Relaxed structures from a DFT study of the etch step (*O)SnF3 + HF(g) → *OH + SnF4(g) (HF breaking the last Sn-O back bond; once the site has reacted with 2 HF; Sn in place of the reacting Si atom; the site also has a dative bond to *OH) on α-cristobalite SiO2(101) with 4.9 single silanols per nm²

They can include metastable forms, forms that only their symmetry keeps from distorting, and reference structures, such as a clean host or a free molecule. Many lattices were held, and may come from another functional. Learned potentials proposed many of the starting structures, and made any amorphous part.

A slab (4 F, 18 H, 63 O, 31 Si and 1 Sn atoms), relaxed in r2SCAN+rVV10 with the first 40 atoms held:
117
Lattice="12.8567 0 0 -2.0524 12.6918 0 0 0 25" pbc="T T F"
H 7.08 2.814 6
H 3.353 5.987 6
H -0.375 9.16 6
H 8.755 12.333 6
H 1.73 0.184 6.474
H 10.859 3.357 6.474
H 7.132 6.53 6.474
H 3.405 9.703 6.474
O 5.86 1.102 7.332
O 2.133 4.275 7.332
O 11.262 7.448 7.332
O 7.535 10.621 7.332
Si 6.589 2.542 7.355
Si 2.862 5.715 7.355
Si -0.866 8.888 7.355
Si 8.264 12.061 7.355
Si 2.254 0.295 7.843
O 9.267 0.518 7.774
Si 11.383 3.467 7.843
O 5.539 3.691 7.774
Si 7.656 6.64 7.843
O 1.812 6.864 7.774
Si 3.929 9.813 7.843
O 10.941 10.037 7.774
O 0 2.816 7.898
O 9.129 5.989 7.898
O 5.402 9.162 7.898
O 1.675 12.335 7.898
Si 5.232 0.017 8.345
O 2.383 1.84 8.29
Si 1.505 3.19 8.345
O 11.512 5.013 8.29
Si 10.634 6.363 8.345
O 7.785 8.186 8.29
Si 6.907 9.536 8.345
O 4.058 11.358 8.29
O 7.806 2.577 8.414
O 4.078 5.75 8.414
O 0.351 8.923 8.414
O 9.481 12.096 8.414
Si 5.373 4.896 8.841
Si 9.105 1.719 8.856
O 10.409 2.668 8.869
O 6.679 5.847 8.866
Si 1.644 8.06 8.855
O 2.953 9.017 8.864
Si 10.778 11.236 8.856
O -0.773 12.189 8.863
O 1.548 3.827 9.825
O 10.712 7.078 9.787
O 6.923 10.175 9.829
O 5.325 0.592 9.852
O 5.144 4.315 10.33
O 1.426 7.454 10.332
O 8.911 1.146 10.377
O 10.536 10.689 10.352
H 5.327 11.916 10.909
O 9.175 5.534 11.148
Si 10.054 6.887 11.242
Si 4.613 0.403 11.304
O 0.111 2.197 11.284
Si 0.928 3.596 11.293
O 5.424 8.606 11.34
Si 6.354 9.916 11.309
O 1.771 11.683 11.27
O 3.587 1.648 11.509
O -0.086 4.797 11.637
O 9.091 8.117 11.602
O 5.478 11.305 11.647
Si 5.721 4.549 11.816
Si 9.467 1.564 11.852
O 7.217 3.959 11.941
Si 1.937 7.67 11.856
Si 11.08 10.902 11.867
O 9.673 3.145 12.015
O 3.412 7.039 12.023
O -0.317 10.247 11.988
O 10.858 0.827 12.159
Si 8.729 4.446 12.248
O 5.795 6.104 12.219
O 2.05 9.235 12.199
O -1.652 12.47 12.232
Si 12.434 1.148 12.404
O 2.129 3.617 12.39
O 11.206 6.795 12.362
Si 4.924 7.458 12.401
O 7.478 9.917 12.428
Si 1.213 10.604 12.355
O 5.699 0.502 12.47
Si 3.432 2.717 12.717
O 4.784 3.66 12.828
Si -0.354 5.924 12.771
Si 8.842 9.146 12.837
O 0.926 6.907 12.859
O 10.069 10.187 12.895
O 8.309 1.14 12.977
H 7.841 1.909 13.394
Sn 4.893 12.189 13.622
O 8.829 4.998 13.757
F 3.993 10.444 13.817
O -0.208 1.801 13.877
H 6.002 3.019 13.926
O 5.165 7.97 13.91
O 1.296 11.212 13.853
H 9.69 5.223 14.131
H 4.788 8.842 14.124
O 3.162 2.019 14.151
O -0.747 5.235 14.185
H 0.635 1.62 14.311
O 8.708 8.42 14.263
H 2.093 10.975 14.345
F 6.791 2.752 14.38
H -0.378 4.372 14.4
F 6.49 11.525 14.428
H 3.771 1.341 14.473
H 7.835 8.123 14.542
F 6.081 0.225 15.18

A slab (4 F, 18 H, 63 O, 31 Si and 1 Sn atoms), relaxed in r2SCAN+rVV10 with the first 40 atoms held:
117
Lattice="12.8567 0 0 -2.0524 12.6918 0 0 0 25" pbc="T T F"
H 7.08 2.814 6
H 3.353 5.987 6
H -0.375 9.16 6
H 8.755 12.333 6
H 1.73 0.184 6.474
H 10.859 3.357 6.474
H 7.132 6.53 6.474
H 3.405 9.703 6.474
O 5.86 1.102 7.332
O 2.133 4.275 7.332
O 11.262 7.448 7.332
O 7.535 10.621 7.332
Si 6.589 2.542 7.355
Si 2.862 5.715 7.355
Si -0.866 8.888 7.355
Si 8.264 12.061 7.355
Si 2.254 0.295 7.843
O 9.267 0.518 7.774
Si 11.383 3.467 7.843
O 5.539 3.691 7.774
Si 7.656 6.64 7.843
O 1.812 6.864 7.774
Si 3.929 9.813 7.843
O 10.941 10.037 7.774
O 0 2.816 7.898
O 9.129 5.989 7.898
O 5.402 9.162 7.898
O 1.675 12.335 7.898
Si 5.232 0.017 8.345
O 2.383 1.84 8.29
Si 1.505 3.19 8.345
O 11.512 5.013 8.29
Si 10.634 6.363 8.345
O 7.785 8.186 8.29
Si 6.907 9.536 8.345
O 4.058 11.358 8.29
O 7.806 2.577 8.414
O 4.078 5.75 8.414
O 0.351 8.923 8.414
O 9.481 12.096 8.414
Si 9.103 1.717 8.85
Si 10.779 11.236 8.848
O 10.409 2.666 8.875
Si 5.376 4.895 8.851
O 6.682 5.845 8.866
Si 1.648 8.064 8.857
O 2.953 9.022 8.863
O -0.773 12.192 8.865
O 5.258 0.629 9.827
O 1.568 3.877 9.805
O 10.663 7.054 9.801
O 6.959 10.169 9.825
O 10.548 10.664 10.333
O 8.907 1.111 10.364
O 5.192 4.322 10.356
O 1.452 7.488 10.351
H 5.455 11.984 10.865
Si 4.664 0.488 11.322
O 0.276 2.197 11.278
Si 0.986 3.649 11.287
O 9.237 5.461 11.259
Si 10.041 6.865 11.275
Si 6.337 9.995 11.307
O 5.503 8.614 11.382
O 5.368 11.299 11.542
O 1.938 11.732 11.52
O 3.576 1.672 11.559
O -0.079 4.802 11.649
O 9.044 8.075 11.638
Si 9.581 1.445 11.8
Si -1.694 10.857 11.82
Si 5.761 4.546 11.853
Si 1.994 7.688 11.87
O -0.229 10.195 11.87
O 11.033 0.796 11.987
O 7.24 3.93 12.037
O 3.467 7.047 12.012
O 9.669 3.019 12.068
O -1.507 12.426 12.171
O 5.907 0.793 12.297
Si 12.587 1.107 12.339
Si 8.773 4.348 12.333
O 5.834 6.101 12.257
O 11.244 6.845 12.35
O 2.132 9.242 12.266
O 2.189 3.726 12.378
Si 4.976 7.47 12.414
O 7.513 10.044 12.409
Si 1.24 10.581 12.438
Si 3.438 2.769 12.746
Si -0.329 5.961 12.763
Si 8.842 9.194 12.808
O 4.828 3.649 12.866
O 0.977 6.905 12.857
O 10.138 10.161 12.852
O 8.66 0.71 12.991
H 9.156 0.61 13.825
O -0.152 1.695 13.848
H 6.026 2.746 13.839
Sn 4.66 12.627 13.83
O 8.919 4.858 13.853
O 5.187 7.976 13.935
F 4.488 10.693 13.932
O 1.065 11.05 13.964
H 4.902 8.883 14.133
O 3.113 2.086 14.175
H 9.798 5.078 14.191
O -0.752 5.294 14.184
H 0.702 1.581 14.287
O 8.678 8.543 14.272
F 6.609 2.251 14.412
H 1.778 11.523 14.423
H 3.727 1.42 14.531
H -0.245 4.549 14.517
H 7.826 8.157 14.501
F 5.012 0.097 14.839
F 7.954 0.004 15.289

A slab (4 F, 18 H, 63 O, 31 Si and 1 Sn atoms), relaxed in r2SCAN+rVV10 with the first 40 atoms held:
117
Lattice="12.8567 0 0 -2.0524 12.6918 0 0 0 25" pbc="T T F"
H 7.08 2.814 6
H 3.353 5.987 6
H -0.375 9.16 6
H 8.755 12.333 6
H 1.73 0.184 6.474
H 10.859 3.357 6.474
H 7.132 6.53 6.474
H 3.405 9.703 6.474
O 5.86 1.102 7.332
O 2.133 4.275 7.332
O 11.262 7.448 7.332
O 7.535 10.621 7.332
Si 6.589 2.542 7.355
Si 2.862 5.715 7.355
Si -0.866 8.888 7.355
Si 8.264 12.061 7.355
Si 2.254 0.295 7.843
O 9.267 0.518 7.774
Si 11.383 3.467 7.843
O 5.539 3.691 7.774
Si 7.656 6.64 7.843
O 1.812 6.864 7.774
Si 3.929 9.813 7.843
O 10.941 10.037 7.774
O 0 2.816 7.898
O 9.129 5.989 7.898
O 5.402 9.162 7.898
O 1.675 12.335 7.898
Si 5.232 0.017 8.345
O 2.383 1.84 8.29
Si 1.505 3.19 8.345
O 11.512 5.013 8.29
Si 10.634 6.363 8.345
O 7.785 8.186 8.29
Si 6.907 9.536 8.345
O 4.058 11.358 8.29
O 7.806 2.577 8.414
O 4.078 5.75 8.414
O 0.351 8.923 8.414
O 9.481 12.096 8.414
Si 9.103 1.717 8.845
Si 10.779 11.237 8.847
O 10.407 2.669 8.876
Si 5.384 4.897 8.853
O 6.681 5.855 8.861
Si 1.649 8.066 8.856
O 2.953 9.021 8.862
O -0.773 12.192 8.864
O 5.235 0.637 9.828
O 1.557 3.889 9.798
O 10.613 7.008 9.823
O 6.972 10.172 9.819
O 1.445 7.498 10.35
O 10.552 10.661 10.331
O 8.9 1.096 10.352
O 5.277 4.325 10.367
H 5.45 12.037 10.806
O 0.152 2.232 11.195
Si 0.888 3.672 11.246
Si 4.638 0.547 11.33
O 9.056 5.51 11.32
Si 9.946 6.877 11.285
Si 6.284 10.04 11.276
O 5.43 8.669 11.351
O 5.301 11.33 11.446
O 3.557 1.745 11.548
O -0.163 4.853 11.564
O 8.999 8.137 11.603
O 1.899 11.799 11.561
Si 9.527 1.45 11.802
Si -1.728 10.896 11.827
Si 5.671 4.614 11.911
Si 1.945 7.721 11.879
O -0.262 10.247 11.935
O 9.529 3.032 12.037
O 10.983 0.843 12.051
O 3.419 7.083 12.063
O -1.554 12.474 12.137
O 5.816 6.184 12.224
O 5.886 0.866 12.298
Si 12.551 1.159 12.318
O 7.12 3.949 12.344
O 2.083 9.277 12.265
O 2.023 3.707 12.395
Si 8.709 4.379 12.416
O 11.137 6.824 12.373
Si 4.934 7.537 12.407
O 7.443 10.087 12.401
Si 1.22 10.632 12.472
Si 3.34 2.832 12.742
Si -0.397 5.97 12.725
O 4.609 3.842 12.844
O 0.892 6.937 12.83
Si 8.782 9.243 12.785
O 10.074 10.218 12.843
O 8.625 0.672 12.977
H 6.833 2.9 13.568
H 9.161 0.478 13.768
O -0.107 1.78 13.802
Sn 6.661 0.055 13.875
O 9.004 4.836 13.927
O 5.179 8.062 13.917
F 4.368 10.815 13.88
O 1.079 11.082 14.008
O -0.778 5.247 14.133
H 4.868 8.96 14.117
H 0.778 1.701 14.188
O 3.018 2.117 14.156
H 9.915 5.031 14.196
O 8.62 8.565 14.236
F 6.824 2.312 14.34
H -0.246 4.504 14.434
H 3.684 1.525 14.548
H 7.752 8.221 14.476
H 1.776 11.585 14.453
F 4.988 0.271 14.901
F 5.881 12.683 15.307

A slab (4 F, 18 H, 63 O, 31 Si and 1 Sn atoms), relaxed in r2SCAN+rVV10 with the first 40 atoms held:
117
Lattice="12.8567 0 0 -2.0524 12.6918 0 0 0 25" pbc="T T F"
H 7.08 2.814 6
H 3.353 5.987 6
H -0.375 9.16 6
H 8.755 12.333 6
H 1.73 0.184 6.474
H 10.859 3.357 6.474
H 7.132 6.53 6.474
H 3.405 9.703 6.474
O 5.86 1.102 7.332
O 2.133 4.275 7.332
O 11.262 7.448 7.332
O 7.535 10.621 7.332
Si 6.589 2.542 7.355
Si 2.862 5.715 7.355
Si -0.866 8.888 7.355
Si 8.264 12.061 7.355
Si 2.254 0.295 7.843
O 9.267 0.518 7.774
Si 11.383 3.467 7.843
O 5.539 3.691 7.774
Si 7.656 6.64 7.843
O 1.812 6.864 7.774
Si 3.929 9.813 7.843
O 10.941 10.037 7.774
O 0 2.816 7.898
O 9.129 5.989 7.898
O 5.402 9.162 7.898
O 1.675 12.335 7.898
Si 5.232 0.017 8.345
O 2.383 1.84 8.29
Si 1.505 3.19 8.345
O 11.512 5.013 8.29
Si 10.634 6.363 8.345
O 7.785 8.186 8.29
Si 6.907 9.536 8.345
O 4.058 11.358 8.29
O 7.806 2.577 8.414
O 4.078 5.75 8.414
O 0.351 8.923 8.414
O 9.481 12.096 8.414
Si 9.104 1.716 8.844
Si 5.378 4.898 8.85
O 10.408 2.665 8.872
O 6.681 5.85 8.863
Si 1.646 8.06 8.857
O 2.948 9.025 8.864
Si 10.778 11.236 8.85
O -0.769 12.189 8.865
O 5.249 0.615 9.849
O 1.588 3.868 9.808
O 10.664 7.031 9.81
O 6.934 10.175 9.829
O 8.891 1.096 10.344
O 5.211 4.319 10.348
O 1.446 7.455 10.335
O 10.543 10.678 10.339
H 5.647 12.062 11.011
O 0.282 2.143 11.207
Si 4.618 0.471 11.319
Si 0.963 3.605 11.269
O 9.171 5.465 11.255
Si 10.032 6.836 11.281
Si 6.364 9.991 11.332
O 5.487 8.639 11.402
O 3.591 1.666 11.609
O -0.126 4.74 11.61
O 9.068 8.067 11.643
O 5.45 11.341 11.629
O 2.024 11.7 11.611
Si 9.593 1.448 11.773
O -0.199 10.221 11.813
Si -1.678 10.853 11.821
O 11.035 0.764 11.869
Si 5.747 4.552 11.862
Si 1.985 7.624 11.858
O 9.697 3.032 12.003
O 7.21 3.86 12.042
O 3.475 7.011 11.978
O 5.87 6.114 12.233
O -1.508 12.415 12.21
Si 12.563 1.089 12.291
Si 8.749 4.319 12.311
O 2.092 9.172 12.268
O 5.921 0.754 12.358
O 2.117 3.671 12.408
O 11.231 6.778 12.359
Si 4.972 7.46 12.408
O 7.556 10.018 12.405
H 6.236 1.672 12.456
Si 1.249 10.529 12.472
Si -0.342 5.881 12.749
Si 3.413 2.791 12.792
O 4.747 3.713 12.823
O 0.977 6.812 12.828
Si 8.878 9.174 12.824
O 8.627 0.821 12.943
O 10.188 10.122 12.858
F 4.042 10.525 13.638
H 8.53 1.393 13.737
O -0.226 1.753 13.773
O 8.894 4.784 13.845
O 5.141 7.952 13.937
O 1.016 10.981 13.988
Sn 4.752 12.315 13.957
H 4.78 8.834 14.126
O 3.136 2.084 14.213
H 9.768 5.018 14.186
O -0.741 5.193 14.164
H 0.524 1.505 14.326
O 8.71 8.513 14.28
H -0.305 4.373 14.415
H 1.742 11.439 14.451
H 3.796 1.477 14.587
H 7.825 8.277 14.575
F 7.119 1.419 14.716
F 2.971 12.587 14.809
F 6.177 11.524 14.948

A slab (4 F, 18 H, 63 O, 31 Si and 1 Sn atoms), relaxed in r2SCAN+rVV10 with the first 40 atoms held:
117
Lattice="12.8567 0 0 -2.0524 12.6918 0 0 0 25" pbc="T T F"
H 7.08 2.814 6
H 3.353 5.987 6
H -0.375 9.16 6
H 8.755 12.333 6
H 1.73 0.184 6.474
H 10.859 3.357 6.474
H 7.132 6.53 6.474
H 3.405 9.703 6.474
O 5.86 1.102 7.332
O 2.133 4.275 7.332
O 11.262 7.448 7.332
O 7.535 10.621 7.332
Si 6.589 2.542 7.355
Si 2.862 5.715 7.355
Si -0.866 8.888 7.355
Si 8.264 12.061 7.355
Si 2.254 0.295 7.843
O 9.267 0.518 7.774
Si 11.383 3.467 7.843
O 5.539 3.691 7.774
Si 7.656 6.64 7.843
O 1.812 6.864 7.774
Si 3.929 9.813 7.843
O 10.941 10.037 7.774
O 0 2.816 7.898
O 9.129 5.989 7.898
O 5.402 9.162 7.898
O 1.675 12.335 7.898
Si 5.232 0.017 8.345
O 2.383 1.84 8.29
Si 1.505 3.19 8.345
O 11.512 5.013 8.29
Si 10.634 6.363 8.345
O 7.785 8.186 8.29
Si 6.907 9.536 8.345
O 4.058 11.358 8.29
O 7.806 2.577 8.414
O 4.078 5.75 8.414
O 0.351 8.923 8.414
O 9.481 12.096 8.414
Si 9.105 1.716 8.845
Si 5.378 4.898 8.85
O 10.408 2.666 8.872
O 6.681 5.849 8.862
Si 1.646 8.061 8.856
O 2.948 9.025 8.863
Si 10.778 11.236 8.85
O -0.769 12.188 8.865
O 1.586 3.869 9.806
O 10.663 7.028 9.811
O 6.933 10.177 9.828
O 5.25 0.614 9.851
O 8.899 1.098 10.347
O 5.209 4.32 10.348
O 1.446 7.456 10.335
O 10.539 10.679 10.338
H 5.649 12.071 11.008
O 0.257 2.153 11.197
Si 4.611 0.478 11.319
Si 0.948 3.611 11.262
O 9.144 5.485 11.259
Si 10.023 6.846 11.28
Si 6.356 9.998 11.329
O 5.476 8.648 11.4
O 3.591 1.681 11.597
O -0.135 4.753 11.597
O 9.07 8.088 11.633
O 5.444 11.348 11.622
O 2.008 11.713 11.618
Si 9.584 1.466 11.781
O -0.21 10.226 11.818
Si -1.687 10.862 11.821
O 11.022 0.78 11.92
Si 5.735 4.56 11.864
Si 1.978 7.63 11.859
O 9.689 3.053 11.989
O 3.468 7.019 11.989
O 7.196 3.862 12.051
O 5.864 6.124 12.228
O -1.515 12.427 12.198
Si 12.561 1.103 12.299
Si 8.735 4.331 12.312
O 2.084 9.18 12.263
O 5.908 0.759 12.366
H 6.278 1.661 12.402
O 2.097 3.67 12.405
O 11.216 6.778 12.364
Si 4.967 7.469 12.409
O 7.546 10.024 12.405
Si 1.239 10.535 12.475
Si -0.351 5.885 12.745
Si 3.402 2.8 12.784
O 4.725 3.735 12.826
O 0.964 6.822 12.827
Si 8.871 9.185 12.821
O 8.59 0.859 12.937
O 10.176 10.141 12.862
F 4.03 10.532 13.633
H 8.505 1.414 13.745
O -0.187 1.769 13.777
O 8.885 4.787 13.848
O 5.146 7.962 13.936
O 1.007 10.98 13.994
Sn 4.741 12.319 13.968
H 4.785 8.844 14.126
O 3.117 2.084 14.2
H 9.759 5.027 14.186
O -0.74 5.186 14.157
H 0.607 1.565 14.287
O 8.704 8.512 14.271
H -0.313 4.355 14.391
H 1.731 11.439 14.457
H 3.777 1.48 14.578
H 7.818 8.272 14.562
F 7.125 1.4 14.764
F 2.958 12.588 14.815
F 6.184 11.509 14.92

A slab (4 F, 18 H, 63 O, 31 Si and 1 Sn atoms), relaxed in r2SCAN+rVV10 with the first 40 atoms held:
117
Lattice="12.8567 0 0 -2.0524 12.6918 0 0 0 25" pbc="T T F"
H 7.08 2.814 6
H 3.353 5.987 6
H -0.375 9.16 6
H 8.755 12.333 6
H 1.73 0.184 6.474
H 10.859 3.357 6.474
H 7.132 6.53 6.474
H 3.405 9.703 6.474
O 5.86 1.102 7.332
O 2.133 4.275 7.332
O 11.262 7.448 7.332
O 7.535 10.621 7.332
Si 6.589 2.542 7.355
Si 2.862 5.715 7.355
Si -0.866 8.888 7.355
Si 8.264 12.061 7.355
Si 2.254 0.295 7.843
O 9.267 0.518 7.774
Si 11.383 3.467 7.843
O 5.539 3.691 7.774
Si 7.656 6.64 7.843
O 1.812 6.864 7.774
Si 3.929 9.813 7.843
O 10.941 10.037 7.774
O 0 2.816 7.898
O 9.129 5.989 7.898
O 5.402 9.162 7.898
O 1.675 12.335 7.898
Si 5.232 0.017 8.345
O 2.383 1.84 8.29
Si 1.505 3.19 8.345
O 11.512 5.013 8.29
Si 10.634 6.363 8.345
O 7.785 8.186 8.29
Si 6.907 9.536 8.345
O 4.058 11.358 8.29
O 7.806 2.577 8.414
O 4.078 5.75 8.414
O 0.351 8.923 8.414
O 9.481 12.096 8.414
Si 9.096 1.717 8.847
O 10.41 2.66 8.872
Si 5.378 4.891 8.852
O 6.678 5.854 8.864
Si 1.647 8.063 8.853
O 2.956 9.018 8.865
Si 10.784 11.235 8.857
O -0.774 12.198 8.867
O 5.254 0.735 9.782
O 1.555 3.783 9.845
O 10.726 7.028 9.809
O 6.864 10.174 9.847
O 5.217 4.287 10.339
O 1.439 7.479 10.34
O 8.846 1.135 10.351
O 10.621 10.649 10.352
Si 4.699 0.356 11.242
O 9.37 5.319 11.201
O 2.053 11.556 11.178
Si 1.034 3.524 11.35
Si 10.166 6.721 11.287
O 0.274 2.1 11.407
Si 6.516 9.835 11.381
O 5.663 8.484 11.465
O 3.641 1.459 11.727
O 0.008 4.7 11.734
O 9.138 7.864 11.727
O 10.978 0.625 11.786
Si 9.58 1.401 11.762
Si 5.811 4.443 11.841
O 3.546 6.941 11.838
Si 2.079 7.613 11.825
Si -1.601 10.792 11.843
O 7.305 3.805 11.929
O -0.092 10.237 11.901
H 4.935 11.651 11.938
O 9.777 2.951 12.105
O 6.001 0.28 12.226
O 2.257 9.166 12.241
O 5.737 11.099 12.151
H 6.575 1.051 12.323
Si 8.822 4.257 12.283
O 5.913 5.991 12.27
O 7.79 9.895 12.336
Si 1.433 10.551 12.308
O -1.563 12.339 12.301
Si 12.461 0.988 12.363
O 2.264 3.57 12.396
O 11.355 6.718 12.371
Si 5.006 7.327 12.422
Si 3.529 2.657 12.83
O 4.863 3.572 12.815
Si -0.199 5.881 12.822
O 1.098 6.844 12.851
Si 9.041 9.01 12.862
O 10.369 9.92 12.858
O 8.542 0.867 12.978
H 8.59 1.418 13.783
O 8.857 4.785 13.803
O 1.545 11.268 13.756
O 12.383 1.598 13.863
O 4.858 7.804 13.941
H 9.681 5.092 14.199
H 2.433 11.275 14.155
Sn 6.237 11.613 14.219
F 8.17 11.78 14.21
O 3.353 2.046 14.309
O -0.572 5.293 14.285
O 8.768 8.372 14.307
H 3.115 1.117 14.393
H 5.416 8.477 14.362
F 4.316 11.348 14.402
H 12.012 1.02 14.539
H -0.019 4.609 14.67
H 8.098 8.812 14.849
F 6.451 9.796 14.934
F 8.187 0.379 15.488

A slab (4 F, 18 H, 63 O, 31 Si and 1 Sn atoms), relaxed in r2SCAN+rVV10 with the first 40 atoms held:
117
Lattice="12.8567 0 0 -2.0524 12.6918 0 0 0 25" pbc="T T F"
H 7.08 2.814 6
H 3.353 5.987 6
H -0.375 9.16 6
H 8.755 12.333 6
H 1.73 0.184 6.474
H 10.859 3.357 6.474
H 7.132 6.53 6.474
H 3.405 9.703 6.474
O 5.86 1.102 7.332
O 2.133 4.275 7.332
O 11.262 7.448 7.332
O 7.535 10.621 7.332
Si 6.589 2.542 7.355
Si 2.862 5.715 7.355
Si -0.866 8.888 7.355
Si 8.264 12.061 7.355
Si 2.254 0.295 7.843
O 9.267 0.518 7.774
Si 11.383 3.467 7.843
O 5.539 3.691 7.774
Si 7.656 6.64 7.843
O 1.812 6.864 7.774
Si 3.929 9.813 7.843
O 10.941 10.037 7.774
O 0 2.816 7.898
O 9.129 5.989 7.898
O 5.402 9.162 7.898
O 1.675 12.335 7.898
Si 5.232 0.017 8.345
O 2.383 1.84 8.29
Si 1.505 3.19 8.345
O 11.512 5.013 8.29
Si 10.634 6.363 8.345
O 7.785 8.186 8.29
Si 6.907 9.536 8.345
O 4.058 11.358 8.29
O 7.806 2.577 8.414
O 4.078 5.75 8.414
O 0.351 8.923 8.414
O 9.481 12.096 8.414
Si 9.096 1.717 8.847
O 10.41 2.659 8.871
Si 5.378 4.891 8.852
O 6.678 5.854 8.864
Si 1.647 8.063 8.853
O 2.955 9.018 8.865
Si 10.784 11.235 8.857
O -0.774 12.198 8.867
O 5.25 0.735 9.782
O 1.554 3.782 9.845
O 10.729 7.03 9.808
O 6.865 10.176 9.846
O 5.219 4.287 10.339
O 1.44 7.476 10.339
O 8.847 1.135 10.351
O 10.622 10.647 10.351
Si 4.701 0.356 11.245
O 9.378 5.317 11.196
O 2.052 11.558 11.185
Si 10.17 6.721 11.285
O 0.282 2.097 11.413
Si 1.038 3.523 11.352
Si 6.518 9.837 11.38
O 5.664 8.487 11.463
O 3.648 1.461 11.736
O 0.01 4.697 11.737
O 9.141 7.861 11.727
O 10.982 0.623 11.783
Si 9.585 1.4 11.761
Si 5.818 4.446 11.839
O 3.55 6.937 11.833
Si 2.083 7.611 11.823
Si -1.598 10.787 11.842
O 7.312 3.807 11.926
O -0.09 10.229 11.898
H 4.939 11.654 11.94
O 9.783 2.95 12.103
O 6.009 0.279 12.221
O 2.262 9.163 12.236
O 5.741 11.101 12.152
H 6.583 1.049 12.318
Si 8.829 4.257 12.279
O 5.92 5.994 12.267
O 7.793 9.893 12.333
Si 1.434 10.546 12.31
O -1.558 12.334 12.299
Si 12.465 0.983 12.363
O 2.271 3.572 12.395
O 11.359 6.718 12.369
Si 5.009 7.328 12.418
Si 3.538 2.663 12.834
O 4.872 3.577 12.817
Si -0.196 5.88 12.822
O 1.103 6.841 12.851
Si 9.043 9.008 12.861
O 10.372 9.917 12.857
O 8.548 0.868 12.979
H 8.597 1.42 13.783
O 8.866 4.787 13.799
O 1.539 11.253 13.762
O 12.385 1.585 13.867
O 4.86 7.804 13.937
H 9.692 5.09 14.194
H 2.427 11.272 14.161
Sn 6.245 11.614 14.219
F 8.178 11.775 14.202
O 3.371 2.064 14.318
O -0.573 5.296 14.285
O 8.768 8.371 14.306
H 3.056 1.16 14.414
H 5.416 8.477 14.359
F 4.323 11.359 14.405
H 12.002 1.007 14.536
H -0.013 4.621 14.679
H 8.096 8.81 14.846
F 6.453 9.795 14.933
F 8.208 0.376 15.493

A slab (4 F, 18 H, 63 O, 31 Si and 1 Sn atoms), relaxed in r2SCAN+rVV10 with the first 40 atoms held:
117
Lattice="12.8567 0 0 -2.0524 12.6918 0 0 0 25" pbc="T T F"
H 7.08 2.814 6
H 3.353 5.987 6
H -0.375 9.16 6
H 8.755 12.333 6
H 1.73 0.184 6.474
H 10.859 3.357 6.474
H 7.132 6.53 6.474
H 3.405 9.703 6.474
O 5.86 1.102 7.332
O 2.133 4.275 7.332
O 11.262 7.448 7.332
O 7.535 10.621 7.332
Si 6.589 2.542 7.355
Si 2.862 5.715 7.355
Si -0.866 8.888 7.355
Si 8.264 12.061 7.355
Si 2.254 0.295 7.843
O 9.267 0.518 7.774
Si 11.383 3.467 7.843
O 5.539 3.691 7.774
Si 7.656 6.64 7.843
O 1.812 6.864 7.774
Si 3.929 9.813 7.843
O 10.941 10.037 7.774
O 0 2.816 7.898
O 9.129 5.989 7.898
O 5.402 9.162 7.898
O 1.675 12.335 7.898
Si 5.232 0.017 8.345
O 2.383 1.84 8.29
Si 1.505 3.19 8.345
O 11.512 5.013 8.29
Si 10.634 6.363 8.345
O 7.785 8.186 8.29
Si 6.907 9.536 8.345
O 4.058 11.358 8.29
O 7.806 2.577 8.414
O 4.078 5.75 8.414
O 0.351 8.923 8.414
O 9.481 12.096 8.414
Si 9.104 1.72 8.851
O 10.409 2.667 8.868
Si 5.377 4.894 8.855
O 6.677 5.854 8.861
Si 1.645 8.062 8.853
O 2.953 9.02 8.866
Si 10.778 11.236 8.852
O -0.772 12.187 8.863
O 1.556 3.867 9.803
O 10.678 7.048 9.803
O 6.916 10.175 9.829
O 5.313 0.577 9.863
O 1.421 7.468 10.333
O 10.528 10.678 10.341
O 8.913 1.137 10.368
O 5.2 4.321 10.351
H 5.109 11.754 10.896
O 0.141 2.189 11.199
O 9.12 5.518 11.206
Si 4.584 0.407 11.312
Si 0.904 3.617 11.252
Si 10.018 6.862 11.261
O 5.448 8.559 11.322
Si 6.359 9.879 11.304
O 1.752 11.678 11.275
O 3.562 1.647 11.528
O -0.137 4.798 11.588
O 9.076 8.114 11.617
O 5.433 11.243 11.655
Si 9.521 1.546 11.815
Si 11.088 10.894 11.848
Si 5.705 4.523 11.881
Si 1.931 7.666 11.858
O 9.682 3.126 12.021
O 3.406 7.033 12.013
O -0.323 10.203 11.963
O 10.928 0.829 12.092
O 7.192 3.92 12.072
O 2.058 9.231 12.227
O -1.593 12.464 12.186
Si 12.5 1.15 12.341
Si 8.714 4.406 12.308
O 5.796 6.092 12.27
O 2.07 3.644 12.371
O 11.182 6.784 12.373
Si 4.918 7.439 12.402
O 7.475 9.927 12.428
Si 1.192 10.592 12.352
O 5.676 0.479 12.48
Si 3.376 2.749 12.712
Si -0.373 5.907 12.749
O 4.674 3.71 12.823
O 0.909 6.89 12.84
Si 8.844 9.159 12.841
O 10.064 10.211 12.884
O 8.436 1.053 12.977
Sn 4.946 12.224 13.563
H 8.562 1.567 13.835
O -0.133 1.819 13.805
O 8.885 4.948 13.814
O 5.12 8.015 13.897
O 1.246 11.206 13.851
F 3.892 10.625 14.018
O 3.001 2.034 14.124
H 4.71 8.866 14.121
H 0.76 1.74 14.173
H 9.77 5.114 14.164
O -0.735 5.187 14.157
H -0.372 4.311 14.331
O 8.724 8.463 14.282
H 2.061 10.975 14.32
H 3.567 1.322 14.441
H 7.875 8.097 14.549
F 6.449 11.456 14.456
F 6.499 0.642 15.126
F 8.371 2.173 15.25
H 7.578 1.646 15.425
